Simulation summary

AlN (wurtzite), B content 16.7% of cation sites, (0001) epitaxial film, biaxial strain of +3%, alloy modelled by one Al40B8N48 SQS, spatially uniform P reversal passing through hexagonal BN-like layers | LDA (remark: not checked against measurements) | polarization switching barrier 246.7 meV per formula unit | ΔE between final and initial polarization states, E_final − E_initial, with dopants kept on their original sites 0.8 meV per formula unit
polar Pca2₁ phase of Hf0.5Zr0.5O2 with 12.5 cat.% Gd and 12.5 cat.% Ta, zero stress, single Hf12Zr12Gd4Ta4O64 SQS, homogeneous polarization switching via Pbcm, O ions crossing the cation planes | HSE06 on r2SCAN+rVV10 geometries (remark: not checked against measurements) | polarization switching barrier 156.2 meV per formula unit
wurtzite Al0.67Sc0.33N with Ti on 2.08% of the cation sites and C on 2.08% of the anion sites, stress-free, one quasi-random Al31Sc16TiCN47 cell, lowest unconstrained path found for polarization reversal in 48 formula units | HSE06 on r2SCAN+rVV10 geometries (remark: not checked against measurements) | polarization switching barrier 56.1 meV per formula unit
wurtzite Al0.83Sc0.17N with Y on 16.7% of the cation sites, stress-free, one quasi-random Al32Sc8Y8N48 cell, uniform polarization reversal through the layered hexagonal structure | PBEsol (remark: not checked against measurements) | polarization switching barrier 109.5 meV per formula unit | ΔE between final and initial polarization states, E_final − E_initial, with dopants kept on their original sites -9.9 meV per formula unit
polar orthorhombic (Pca21) HfO2 with Ta on 3.12% of the cation sites and N on 1.56% of the anion sites, stress-free, one quasi-random Hf31TaO63N cell, uniform polarization reversal with oxygen crossing the cation planes, through Pbcm | PBEsol (remark: not checked against measurements) | polarization switching barrier 161.1 meV per formula unit | ΔE between final and initial polarization states, E_final − E_initial, with dopants kept on their original sites 2.7 meV per formula unit | Ps along c (ΔP/2) 67.6 μC/cm2
Zn and Ta co-doped wurtzite AlN (25% and 12.5% of cation sites, respectively), fully relaxed, one Al30Zn12Ta6N48 SQS, lowest unconstrained polarization switching pathway found for 48 f.u. | PBEsol (remark: not checked against measurements) | polarization switching barrier 69.7 meV per formula unit
HfO2 in the polar orthorhombic Pca2_1 phase, (001) film, ε_biax = 0%, homogeneous ferroelectric switching, oxygen-crossing path, Pbcm intermediate structure | r2SCAN (remark: not checked against measurements) | polarization switching barrier 184.3 meV per formula unit | Ps along c (ΔP/2) 69.3 μC/cm2
Zn and Si co-doped wurtzite AlN (12.5% and 12.5% of cation sites, respectively), fully relaxed, one Al36Zn6Si6N48 SQS, lowest unconstrained polarization switching pathway found for 48 f.u. | r2SCAN (remark: not checked against measurements) | polarization switching barrier 80.4 meV per formula unit